{"formula": "bond scission of adsorbed MoO2F that gives MoO2* and F* on molybdenum (110)", "xc": "RPBE//rev-vdW-DF2", "remark": "this method puts whole depositions too far uphill", "reaction energy (each species adsorbed separately) [eV]": 0.30}
{"formula": "the reaction Al(CH3CH(CH2)CH3)3I* → Al(CH3CH(CH2)CH3)2I* + CH3CH(CH2)CH3* on Al-terminated θ-CuAl2(001)", "xc": "RPBE//rev-vdW-DF2", "remark": "this method puts whole depositions too far uphill", "reaction energy (each species adsorbed separately) [eV]": -0.48}
{"formula": "hydrogen-free a-SiOC containing 9 at.% carbon (Si42C10O64 cell)", "case": "reaction Si-O + H2 → Si-H + H-O of one molecule with one Si-O bond, cleavage of one 1.68 Å bond chosen for a low-lying product, between an attacked Si bonded to 3 O and 1 C and a leaving O bridging 2 Si at an angle of 125°", "xc": "PBE0-D3(BJ) on r²SCAN+rVV10 geometries", "remark": "the same calculation in r2SCAN+rVV10 missed its lab check on reaction energies; the glass is a bond-switching model", "reaction energy (from the free gas and the empty glass, negative if favourable) [eV]": -0.67}
{"formula": "reaction cyclo[CCCHCHCH]* → CCHCHCHC* on Al-terminated γ-TiAl(110)", "xc": "r²SCAN+rVV10//rev-vdW-DF2", "remark": "not checked against measurements; the slab's lower magnetic state isn't used", "reaction energy (each species adsorbed separately) [eV]": -0.58}
{"formula": "amorphous HfO2 surface with an OH density of 6.7 nm⁻²", "case": "reaction Hf(NMe2)4 → HfC8H24N4(H)* (in which the surface's O-H bond parts, with what it took from the surface in brackets; Hf(NMe2)4 = tetrakis(dimethylamido)hafnium) at a full inhibitor layer of (diethylamino)trimethylsilane (bound by SiMe3(NEt2) + H* → SiC3H9* + C4H11N; 2.5 per nm²), slab cell with a surface area of 1.19 nm²", "xc": "rev-vdW-DF2//r²SCAN+rVV10", "remark": "not checked against measurements; a product has no bond to the surface, and might desorb; one patch of a glass that a learned potential made", "reaction energy (from the separated reactants to the adsorbed products) [eV]": -0.60}
{"formula": "Ge(110), with one H on each top Ge atom", "case": "etch step (*Ge)(*GeH)GeF2 + F2(g) → (*Ge)GeF3 + *GeHF (F2 breaking the Ge-Ge chain bond; once the site has reacted with 1 HF), 1.36 nm² cell", "xc": "HSE06-D3(BJ)//r²SCAN+rVV10 with a ωB97M-V cluster correction", "remark": "not checked against measurements", "reaction energy (from the separated reactants to the product) [eV]": -5.99}
{"formula": "amorphous SiBCN with 8% H (modelled as Si28B24N54C8H10)", "case": "reaction B-C + NH3 → B-NH2 + H-C of one molecule with one B-C bond, at one 1.64 Å bond picked for a low transition state and for a low product, with the attacked B bonded to 1 N and 2 C, and the leaving C to 2 B and 2 Si at angles of 91°, 117° and 121° to the bond", "xc": "rev-vdW-DF2 on r²SCAN+rVV10 geometries", "remark": "the same calculation in r2SCAN+rVV10 missed its lab check on reaction energies; the glass is a bond-switching model; this glass's gap and easiest reactions may be those of defects", "reaction energy (from the free gas and the empty glass, negative if favourable) [eV]": -1.83}
{"formula": "H2* dissociation into 2 H* on the Si-terminated (112) surface of tetragonal MoSi2", "xc": "rev-vdW-DF2", "remark": "not checked against measurements", "reaction energy (each species adsorbed separately) [eV]": -0.98}
{"formula": "reaction Ni(EtCp)2* → Ni(EtCp)* + (EtCp)* on Si-terminated NiSi2(111)", "xc": "r²SCAN+rVV10//rev-vdW-DF2", "remark": "this method puts whole depositions too far uphill", "reaction energy (each species adsorbed separately) [eV]": -1.85}
{"formula": "otherwise H-covered Si(111)", "case": "reaction GaCl3(g) → GaCl2* + Cl* (dissociative adsorption) at two neighbouring top atoms (bare Si and bare Si), 1.15 nm² cell", "xc": "rev-vdW-DF2//r²SCAN+rVV10", "remark": "not checked against measurements", "reaction energy (from the separated reactants to the product) [eV]": -3.09}
{"formula": "amorphous Si3N4 with 4.3 NH2 and 4.3 NH per nm²", "case": "reaction [C5HF6O2]* + MoCl5 → Cl* + [C5HF6O2]MoCl4 at a full inhibitor layer of hexafluoroacetylacetone (enol) (bound by Hhfac + NH2* → C5HO2F6* + NH3; 1.7 per nm²), less one molecule per cell,, 1.16 nm² cell", "xc": "HSE06-D3(BJ)//r²SCAN+rVV10", "remark": "not checked against measurements; its edge-sharing tetrahedra may be unusually reactive; its electronic state is in doubt; one patch of a glass that a learned potential made; other bonds change too; the slab has a lower form", "reaction energy (from the separated reactants to the adsorbed products) [eV]": -1.01}
{"formula": "clean (0001) facet of Co", "case": "reaction MoCp2H2 → C10H11Mo* + H* (by C-H scission; MoCp2H2 = bis(cyclopentadienyl)dihydridomolybdenum), slab cell with a surface area of 0.84 nm²", "xc": "RPBE//r²SCAN+rVV10", "remark": "not checked against measurements", "reaction energy (from the separated reactants to the adsorbed products) [eV]": 0.16}
{"formula": "AlH(CH3)2F_ads → Al(CH3)2F_ads + H_ads on aluminum-terminated Al3Ti(110)", "xc": "r²SCAN+rVV10//rev-vdW-DF2", "remark": "this method puts whole depositions too far uphill", "reaction energy (each species adsorbed separately) [eV]": -0.15}
{"formula": "elementary step SiH3SiH2(ad) → SiH3(ad) + SiH2(ad) on TiSi(210) terminated by Si atoms (axis order b < c < a)", "xc": "r²SCAN+rVV10//rev-vdW-DF2", "remark": "not checked against measurements", "reaction energy (each species adsorbed separately) [eV]": 0.32}
{"formula": "Ti(NH3)I4(a) → TiI4(a) + NH3(a), TiN(100), N/Ti termination", "xc": "RPBE//rev-vdW-DF2", "remark": "this method puts whole depositions too far uphill; an adsorbed state has a lower form, perhaps behind a barrier", "reaction energy (each species adsorbed separately) [eV]": 1.10}
{"formula": "reaction Ru(dmpd)2* → Ru(CH3C(CH)CHC(CH2)CH3)(dmpd)* + H* on Ru(10-15)", "case": "dmpd: 2,4-dimethylpentadienyl", "xc": "r²SCAN+rVV10//rev-vdW-DF2", "remark": "this method puts whole depositions too far uphill", "reaction energy (each species adsorbed separately) [eV]": -1.69}
{"formula": "amorphous WO3 with 4.1 OH per nm² (a model of tungsten's native oxide)", "case": "reaction MoCl5 → MoCl4* + Cl* at a full inhibitor layer of butanethiol (bound by BuSH + OH* → C4H9S* + H2O; 4.1 per nm²), 1.46 nm² cell", "xc": "optB88-vdW//r²SCAN+rVV10", "remark": "not checked against measurements; one patch of a glass that a learned potential made", "reaction energy (from the separated reactants to the adsorbed products) [eV]": -1.01}
{"formula": "amorphous Al2O3 with 7.2 OH per nm²", "case": "reaction [C4H9O3P]H* + Ru(EtCp)2 → [C4H9O3P]Ru(EtCp)* + EtCpH (Ru(EtCp)2 = bis(ethylcyclopentadienyl)ruthenium) at a full inhibitor layer of butylphosphonic acid (bound by BuPO3H2 + OH* → PC4H10O3* + H2O; 5.4 per nm²), 1.11 nm² cell", "xc": "optB88-vdW//r²SCAN+rVV10", "remark": "not checked against measurements; one patch of a glass that a learned potential made; the reference layer relaxed to a lower form; the separated products may be too high; the slab has a lower form", "reaction energy (from the separated reactants to the separated products) [eV]": 2.23}
{"formula": "otherwise bare Si(001)-(2×1) with one P atom immediately beneath the site", "case": "reaction PH2* → PH* + H* (decomposition of an adsorbed fragment; the group's H moves to a surface Si atom that is two bonds from its site, and its P atom bonds to a surface Si atom that is two bonds from its site) at the two atoms of one dimer (Si-PH2 and Si-H), lateral cell area of 2.36 nm²", "xc": "HSE06-D3(BJ)//r²SCAN+rVV10", "remark": "not checked against measurements; a bare dimer is flat rather than buckled in some state", "reaction energy [eV]": -0.04, "reaction energy (to the product, at the best site found) [eV]": -0.79}
{"formula": "amorphous SiO2 surface with an OH density of 4.1 nm⁻²", "case": "reaction [C2H3O2]* + HfCp(NMe2)3 → NMe2* + [C2H3O2]Hf(C5H5)(NMe2)2 (HfCp(NMe2)3 = (cyclopentadienyl)tris(dimethylamido)hafnium) at a full inhibitor layer of acetic acid (bound by AcOH + OH* → C2H3O2* + H2O; 3.4 per nm²), slab cell with a surface area of 1.45 nm²", "xc": "r²SCAN+rVV10", "remark": "not checked against measurements; one patch of a glass that a learned potential made; the slab has a lower form", "reaction energy (from the separated reactants to the adsorbed products) [eV]": -1.35}
{"formula": "CH3C(C)C(ads) → CH3CC(ads) + C(ads) on Ir(111)", "xc": "r²SCAN+rVV10//rev-vdW-DF2", "remark": "not checked against measurements", "reaction energy (each species adsorbed separately) [eV]": -0.06}
{"formula": "clean (110) facet of W", "case": "reaction Mo(cht)(CO)3 → Mo(cht)(CO)2* + CO* (Mo(cht)(CO)3 = tricarbonyl(cycloheptatriene)molybdenum) at a full inhibitor layer of acetylacetone (enol) (bound by Hacac → C5H7O2* + ½ H2; 2.7 per nm²), slab cell with a surface area of 1.48 nm²", "xc": "optB88-vdW//r²SCAN+rVV10", "remark": "not checked against measurements; other bonds change too", "reaction energy (from the separated reactants to the adsorbed products) [eV]": -0.55}
{"formula": "bond scission of adsorbed CHCHCHC that gives CCHCHC* and H* on rhodium (211)", "xc": "rev-vdW-DF2", "remark": "not checked against measurements", "reaction energy (each species adsorbed separately) [eV]": -0.11}
{"formula": "hydrogenated amorphous silicon, with 10% H (modelled as H12Si108)", "case": "reaction Si-H + H2 → Si-H + H2 of one molecule with one Si-H bond, at one 1.5 Å bond picked for a low product, with the attacked Si bonded to 1 H and 3 Si, and the leaving H to 1 Si", "xc": "rev-vdW-DF2 on r²SCAN+rVV10 geometries", "remark": "the same calculation in r2SCAN+rVV10 missed its lab check on reaction energies; a learned potential made the glass; some cells of the glass have a lower form; an exchange, so it measures only a rearrangement of the glass; counted from a lower form of the glass", "reaction energy (from the free gas and the empty glass, with the by-product removed to the gas, negative if favourable) [eV]": 0.00}